Computed values

Task: estimate the r2SCAN meta-GGA result for an O atom (bonded to 2 In and 1 Zn; to 2 In and 2 Zn without the defect; 2.29 Å from the defect) at interstitial H (charge +1; as a hydroxyl; nearest metals Zn at 2.3 Å, Zn at 2.5 Å, In at 2.6 Å, In at 2.8 Å and In at 2.8 Å) in a-InGaZnO (In:Ga:Zn = 3:1:1) (remark: not checked against measurements; a learned potential made the glass; includes a lasting rearrangement of the glass; without the cell's charged background, about 0.2 eV higher per unit of positive charge; with the core hole its sign may differ).
Answer: O 1s BE shift (initial state only) vs. mean O BE of the defect-free film -0.30 eV and initial-state contribution to the O 1s binding energy shift, referenced to the same atom with no defect present -0.20 eV

Task: estimate the DD-r²SCAN result for the complex formed by a F substitutional on O and H at an interstitial site (F_O–Hᵢ) in quartz (SiO₂) (space group P3₂21, No. 154) (net spin 1 μB at charge -1 and 0 μB at charge -2) (remark: it has rearranged away from the named sites; one charge is never the lowest (negative U); the pair isn't bound at some charges; such values missed their lab check).
Answer: Franck–Condon shift dFC in charge state -1, from the geometry of charge state -2 1.93 eV and Franck–Condon shift dFC in charge state -2, from the geometry of charge state -1 2.25 eV

Task: estimate the r2SCAN meta-GGA result for an O atom (bonded to 2 In and 1 Ga; 3.14 Å from the defect) at an O vacancy holding two H (charge 0; as two H on metals; the missing O was bonded to 3 In and 1 Ga; nearest metals In at 1.9 Å, In at 2.1 Å, Ga at 2.4 Å, In at 2.5 Å and In at 3.9 Å) in amorphous ternary oxide containing indium and gallium in a mole ratio of 1 to 1 (remark: such values missed their lab check; a learned potential made the glass).
Answer: ¹⁷O NMR quadrupolar coupling parameter C_Q 4.83 MHz and quadrupole asymmetry parameter η 0.75

Task: estimate the PBE0-D3(BJ)//ωB97X-D3(BJ) result for the product complex of the gas-phase ligand exchange Sc(MeCp)3 + AlCl3 → Sc(MeCp)2Cl + Al(MeCp)Cl2 (singlet) (remark: not checked against measurements).
Answer: H − H(separated reactants) at 298 K -189.9 kJ/mol

Task: estimate the r²SCAN+rVV10 result for a superlattice of alternating (001) layers of anatase TiO₂ and SnO₂ (2 and 1 cation planes in turn, stress-free) (remark: not checked against measurements).
Answer: energy relative to 0.667 anatase TiO2 + 0.333 rutile SnO2 184.5 meV per formula unit

Q: What does r²SCAN+rVV10//rev-vdW-DF2 give for the reaction AlCl3* → AlCl2* + Cl* on Al-terminated θ-CuAl2(001) precovered with 3.8 (Cp) per nm² (1.83 nm² cell) (remark: the same calculation in rev-vdW-DF2 missed its lab check on clean surfaces' barriers; the surface itself rearranges; the layer rearranges into a higher form than its reference, and a lower one may exist; the search may have missed a lower arrangement of the layer; any barrier to entering the layer is left out; only an estimate, as no saddle converged)?
A: The transition-state energy relative to the gas-phase reactant is 0.09 eV.

Q: What does HSE06-D3//r²SCAN+rVV10 give for MeOH adsorbed on Si(111), with one F on each top Si atom (coverage 0.87 per nm², intact) (remark: not checked against measurements; an idealized termination)?
A: The ΔE_ads (negative means binding) is -0.27 eV.

Task: estimate the RPBE//rev-vdW-DF2 result for the splitting of surface-bound SiH₃N(CH₃)₂ into adsorbed SiH₂N(CH₃)₂ and one hydrogen adatom on the silicon-terminated (110) face of Mo₃Si precovered with 16.3 oxygen atoms per square nanometer (1.35 nm² cell) (remark: the surface itself rearranges; counts from the reactant's rearranged layer; the top may be too high, as its layer is in a higher form than the reactant's; the search may have missed a lower arrangement of the layer; may include a further rebuilding of the surface; it binds differently on the clean surface).
Answer: ΔEa,app (covered − clean), with gas-phase reference states 1.48 eV

Q: What does r2SCAN meta-GGA give for diffusion of N along the Σ9 (221)[1-10] symmetric tilt grain boundary of fcc Ir (remark: this method missed its lab check)?
A: The segregation energy, E_seg, with respect to the most stable bulk site in Ir (negative for attraction) is -1.14 eV.

Task: estimate the r2SCAN meta-GGA result for B diffusion along the coincidence interface of Cu(111) with Si-terminated 3C-SiC(111) (matched at 13:9 surface cells, rotated by 13.9°, SiC strained by -1.4% and -1.4%) (remark: this method missed its lab check; an idealized interface).
Answer: energy difference between substitutional B and the most stable state of B there 0.38 eV and energy penalty for interstitial occupancy by B relative to its most stable state there 0.00 eV

Q: What does DFT (PBEsol) give for germanium as a solute on the (100) face of Cu (space group Fm-3m, No. 225) (unreconstructed, with the step along [011], on the vicinal (9 -1 1) surface with terraces 11.4 Å wide, one Ge per 7.6 Å of step, with Ge attached to the step as an adatom)?
A: The height h above the ideal (unrelaxed) step edge is -0.12 angstrom, the lateral distance from the unrelaxed step edge (positive towards the lower terrace) is 2.47 angstrom and the minimum Ge-Cu distance is 2.43 angstrom.

Q: What does harmonic transition-state theory on RPBE//rev-vdW-DF2 give for the dissociation of Al(Me-amd)I2* to Al(Me-amd)I* and I* on Al/Ir-terminated IrAl(110) (Me-amd: N,N'-dimethylacetamidinate) (remark: an adsorbate has partly split; the barrier may be too low, as DFT didn't follow the whole path)?
A: The log10(kf/s⁻¹) at 200 °C is 11.5, the log10(kf/s⁻¹) at 300 °C is 11.8 and the log10(kf/s⁻¹) at 400 °C is 11.9.

Q: What does RPBE//r²SCAN+rVV10 give for the ligand transfer F* + SiBr4 → Br* + SiFBr3, which hands Br to a top Al atom (originally bonded to 6 F) on α-AlF3(01-12) at its sixfold site (1.92 nm² cell) (remark: r2SCAN+rVV10 missed its lab check on barriers; the saddle may be that of another motion)?
A: The barrier height measured from the initial state of the reaction path is 0.84 eV, the TS energy relative to separated reactants is 1.23 eV and the barrier for the reverse step, starting from the adsorbed products is 0.62 eV.

Task: estimate the PBE0-D3(BJ)/SMD//B3LYP-D4 result for aqueous Si-N acid hydrolysis of Si(NHSiH₃)₂(NH₂)-NHSiH₃ (SiN cluster model) with H₃O⁺ (3 further explicit waters, etchant at 1 mol/L, associative path) (remark: this method missed its lab check).
Answer: Int3 adduct free energy vs. free reactants (25 °C) -18.5 kJ/mol and ΔG for forming the fourth intermediate, an adduct, from the isolated reactants at 25 °C -22.8 kJ/mol

Task: estimate the r²SCAN+rVV10 result for a surface O atom (bonded to H and Ta, and to Al of the adsorbate; 0.7 Å below the adsorbate-free surface's top heavy atom; one of 2 alike) beside the adsorbed product of the step O-H* + O-AlMe(OiPr)* → (O)2Al(OiPr)* + CH4 (earlier: AlMe2(OiPr) monomer binds at O-H and loses Me as CH4) on amorphous Ta2O5 with 4.7 OH per nm² (coverage 0.79 per nm²) (remark: one small patch, and a learned potential made the glass; the surface is metastable, as it has a lower form; the product may have lower forms).
Answer: d(O–H) 0.96 angstrom, d(O–Ta) 2.21 angstrom and surface–adsorbate O–Al bond length 1.80 angstrom

Task: estimate the transition-state theory on HSE06-D3(BJ)//r²SCAN+rVV10 result for the reaction O-H* + (O)2Al(OiPr)* → (O)3Al* + iPrOH (later ligand exchange; following O-H* + AlMe2(OiPr) → O-AlMe(OiPr)* + CH4 and then O-H* + O-AlMe(OiPr)* → (O)2Al(OiPr)* + CH4; the grafted Al is bonded to two O and one OH of the surface) on hydroxyl-terminated α-Al₂O₃(0001), 15.3 bridging OH per nm² (1.37 nm² cell) (remark: r2SCAN+rVV10 missed its lab check on barriers; the products lie above the transition state).
Answer: log10 of k in 1/s for the activated step at a temperature of 100 °C 4.1, log10 of k in 1/s for the activated step at a temperature of 200 °C 6.0, log10 of k in 1/s for the activated step at a temperature of 300 °C 7.2 and log10 of k in 1/s for the activated step at a temperature of 400 °C 8.0

Q: What does HSE06 hybrid DFT give for Ru at an interstitial site (Ruᵢ) in tetragonal MgF₂ (with the pure elements as reservoirs) (remark: a lower state may be missing; a hybrid suits this metal reservoir poorly; not checked against measurements)?
A: The energy of formation for net charge 0 with the electron chemical potential at the VBM is 8.39 eV, the energy of formation for net charge -1 with the electron chemical potential at the VBM is 16.80 eV and the energy of formation for net charge -2 with the electron chemical potential at the VBM is 25.70 eV.

Task: estimate the DD-PBE0 on HSE06 geometries result for S on N's site next to Zr on Al's site in wurtzite AlN (space group P63mc) (charge 0, spin 1, about C3v symmetry, nucleus: Al with 4 N at 1.87 to 1.96 Å, 2.76 Å from the atom with the most spin, mean of 3 alike) (remark: the isotropic part lacks core polarization).
Answer: ²⁷Al isotropic hyperfine coupling constant 1.56 MHz and axial part b of the aluminum-27 hyperfine interaction (A∥ = A_iso + 2b) 0.64 MHz

Task: estimate the r2SCAN meta-GGA result for an O atom (bonded to 3 Ga at 1.81 to 1.95 Å) in Ga₂O₃ with an amorphous structure (defect-free, quenched sample 7) (remark: such values missed their lab check; a learned potential made the glass).
Answer: ¹⁷O NMR quadrupolar coupling parameter C_Q 5.88 MHz and quadrupole asymmetry parameter η 0.69

Q: What does r²SCAN ΔSCF give for an O atom (neighbours Ga at 1.85 Å (which has 4 O), Zn at 2.08 Å (4 O), Zn at 2.15 Å (4 O), In at 2.17 Å (6 O); 2.29 Å from the defect) at an O vacancy holding one H (charge +1; as H on metal; the missing O was bonded to 1 Ga and 2 Zn; nearest metals Ga at 1.8 Å, Zn at 1.9 Å, Zn at 2.1 Å, Zn at 2.9 Å and Ga at 3.3 Å) in a-InGaZnO (In:Ga:Zn = 2:1:3) (remark: not checked against measurements; a learned potential made the glass; without the cell's charged background, about 0.2 eV higher per unit of positive charge)?
A: The O 1s BE shift vs. mean O BE of the defect-free film is 0.19 eV.

Task: estimate the r2SCAN meta-GGA result for a Zn atom (bonded to 4 O; 3.21 Å from the defect) at an O vacancy holding two H (charge 0; as two H on metals; the missing O was bonded to 1 Ga and 3 Zn; nearest metals Zn at 2.0 Å, Ga at 2.2 Å, Zn at 2.3 Å, Zn at 2.3 Å and Ga at 3.3 Å) in amorphous Ga-Zn oxide (Ga:Zn = 1:2) (remark: such values missed their lab check; a learned potential made the glass; the sign means little, as η is near 1).
Answer: nuclear quadrupole coupling constant C_Q of ⁶⁷Zn 31.4 MHz and quadrupole asymmetry parameter η 0.91

Task: estimate the RPBE on rescaled r²SCAN geometries result for an isolated 2.97 nm thick (111) slab of OsSi (space group Pm-3m, No. 221) (35 atomic layers, both faces Si-terminated) (remark: not checked against measurements).
Answer: per-atom excess energy E_exc vs. bulk (0 K, extra atoms vs. diamond Si) 0.067 eV atom⁻¹ and nominal-area surface energy γ (0 K, excess atoms at the chemical potential of bulk Si in the diamond structure) 1.22 J/m²

Q: What does HSE06 hybrid DFT give for Ga_Si near the Si₃N₄/Al₀.₂₅Ga₀.₇₅N polar-face interfaces (5.6 Å into the amorphous Si3N4 from interface 1, the metal face, (0001), of Al0.25Ga0.75N against Si3N4, at a site bonded to 4 N, Fermi level at the VBM of Al0.25Ga0.75N, against α-Ga and Si) (remark: one site in one model; includes a wider rearrangement of the stack; a hybrid's energy for a metal is a doubtful reference; not checked against measurements)?
A: The formation energy (q = +1) is 0.40 eV.

Task: estimate the PBEsol on HSE06 geometries result for an Os substitutional on Ge (Os_Ge) in rutile GeO₂ (space group P4₂/mnm, No. 136) (charge +1, spin 3/2, about D2h symmetry, nucleus: O with 2 Ge at 1.89 Å and 1 Os at 1.94 Å, 1.94 Å from the atom with the most spin, mean of 2 alike) (remark: the ground state is unsure; not a gapped ground state in this method).
Answer: ¹⁷O hyperfine coupling (Axx + Ayy + Azz)/3 0.34 MHz, anisotropic ¹⁷O hyperfine coupling constant b (A∥ = a + 2b) -4.18 MHz, e²qQ/h for ¹⁷O 6.80 MHz and integrated spin magnetization in the atom's Voronoi volume 0.117 electrons

Task: estimate the r2SCAN meta-GGA result for an H atom (of a hydroxyl; nearest O at 0.973 and 2.11 Å; its O has Zn at 1.92 Å (which has 4 O), Zn at 2.03 Å (5 O), Zn at 2.15 Å (4 O)) at interstitial H (charge +1; as a hydroxyl; nearest metals Zn at 2.4 Å, Zn at 2.5 Å, Zn at 2.7 Å, Zn at 2.8 Å and Ga at 3.1 Å) in a-InGaZnO (In:Ga:Zn = 3:1:2) (remark: such values missed their lab check, which had only other elements; a learned potential made the glass).
Answer: NQCC C_Q for ²H 0.276 MHz and quadrupole asymmetry parameter η 0.04

Q: What does HSE06 on r²SCAN geometries give for an O atom (bonded to 4 In; 3.73 Å from the defect) at interstitial H (charge -1; as a hydroxyl; nearest metals In at 2.4 Å, In at 2.5 Å, In at 2.5 Å, In at 2.6 Å and Ga at 3.0 Å) in amorphous ternary oxide containing indium and gallium in a mole ratio of 2 to 1 (remark: such values missed their lab check; a learned potential made the glass; metals trap two of the electrons, and in HSE06 such forms are almost never as stable as charge +1; includes a lasting rearrangement of the glass; the sign means little, as η is near 1)?
A: The ¹⁷O NMR quadrupolar coupling parameter C_Q is -1.41 MHz.

Task: estimate the ωB97M-V//ωB97X-D3(BJ) result for gaseous V(SMe)4 (name: tetrakis(methanethiolato)vanadium) (remark: not checked against measurements; the double hybrid and the other functionals disagree).
Answer: ionization energy without geometry relaxation 8.03 eV and adiabatic ionization energy (AIE) 7.60 eV

Task: estimate the r²SCAN+rVV10 result for CO2 adsorbed on GaN(0001), with OH on three in four of the top Ga atoms and H2O on the rest (coverage 0.95 per nm², reacted: CHO3 (with OH from the surface, on Ga)) (remark: not checked against measurements; the slab has an unscreened polarization field; the surface is metastable, as it has a lower form; other products may be lower).
Answer: energy change on reactive adsorption of the gas-phase molecule (negative if exothermic) -0.53 eV

Task: estimate the transition-state theory with Eckart tunneling on CCSD(T)//ωB97X-D3(BJ) result for the protolytic cleavage of a ligand from Al(CH₃)₂Cl by (CH₃)₂NNH₂ yielding Al(CH₃N(CH₃)NH)(CH₃)Cl and CH₄ in the gas phase (remark: the same calculation in ωB97M-V missed its lab check on rates).
Answer: base-10 logarithm of the limiting high-pressure rate constant k∞ in cm³ molecule⁻¹ s⁻¹ at 100 °C -17.3, base-10 logarithm of the limiting high-pressure rate constant k∞ in cm³ molecule⁻¹ s⁻¹ at 200 °C -17.0, base-10 logarithm of the limiting high-pressure rate constant k∞ in cm³ molecule⁻¹ s⁻¹ at 300 °C -16.7 and base-10 logarithm of the limiting high-pressure rate constant k∞ in cm³ molecule⁻¹ s⁻¹ at 400 °C -16.5

Task: estimate the r2SCAN meta-GGA result for an O atom (bonded to 4 Zn; 3.45 Å from the defect) at an O vacancy (charge +2; the missing O was bonded to 1 In and 3 Zn; nearest metals Zn at 1.6 Å, Zn at 2.2 Å, Zn at 2.2 Å, In at 3.2 Å and In at 3.3 Å) in amorphous ternary oxide containing indium and zinc in a mole ratio of 1 to 2 (remark: such values missed their lab check; a learned potential made the glass; includes a lasting rearrangement of the glass).
Answer: ¹⁷O NMR quadrupolar coupling parameter C_Q -1.71 MHz and quadrupole asymmetry parameter η 0.67

Q: What does PBEsol ΔSCF on r²SCAN+rVV10 geometries give for an Al atom (bonded to 3 Cl, and to 2 O of the surface) of intact adsorbed AlCl3 on monoclinic ZrO₂(-111) hydroxylated to 4.5 bridged OH groups/nm² (coverage 0.75 per nm²) (remark: not checked against measurements; a bond of the surface opens)?
A: The Al 2p3/2 chemical shift referenced to the aluminum atom bonded to 3 Cl in the free AlCl₃ molecule is -3.38 eV.

Task: estimate the transition-state theory with Eckart tunneling on ωB97M-V//ωB97X-D3(BJ) (ωB97X-V for some structures) result for the gas-phase reaction of MoBr₄ with CH₃CH₂I giving the oxidative-addition product Mo(C₂H₅)Br₄I (remark: this method missed its lab check on rates; spin-contaminated; needs a change of spin, so may be far slower; may be far slower at low pressure; a path in another spin may be far faster; backside and radical paths weren't searched).
Answer: log10 of the high-pressure-limit rate constant (cm³ molecule⁻¹ s⁻¹) for the singlet pathway at 100 °C -41.2, log10 of the high-pressure-limit rate constant (cm³ molecule⁻¹ s⁻¹) for the singlet pathway at 200 °C -35.7, log10 of the high-pressure-limit rate constant (cm³ molecule⁻¹ s⁻¹) for the singlet pathway at 300 °C -32.0 and log10 of the high-pressure-limit rate constant (cm³ molecule⁻¹ s⁻¹) for the singlet pathway at 400 °C -29.4